Computed values

free-standing rutile (P42/mnm) TiO2(101) slab with 6 cation layers, 2×1 cell, with 2 × (O replaced by NH) on each face per 50 Å² cell / PBEsol on r²SCAN+rVV10 geometries (remark: not checked against measurements; these methods wrongly put other TiO2 phases below rutile) / energy relative to the bulk rutile (P42/mnm) phase and free NH3 and H2O at 0 K: 353.9 meV per cation